Calculated properties

## Zr6Hf3O [Cmc2_1]
r2SCAN results
bulk modulus: 114 GPa

## BaLi2SbH [Cmcm]
r2SCAN results
Vzz(Li): 0.035 ×10²¹ V/m²
ηQ(Li): 0.26
magnitude of the Li quadrupole coupling constant: 0.034 MHz
frequency of the uppermost Li NQR line: 0.017 MHz
Vzz(Ba): 11.3 ×10²¹ V/m²
ηQ(Ba): 0.89

## TbNaSi2O6 [P2_1/c]
r2SCAN results
hole effective mass mh* at 18° to the [10−1] axis: 4.0 m_e
hole effective mass mh* at 2° to the [101] axis: 6.2 m_e
hole effective mass along b: 17 m_e

## SnNi4La2Ge3 [P-4m2]
r2SCAN results
Fermi-level DOS including spin-orbit effects: 0.65 per eV per atom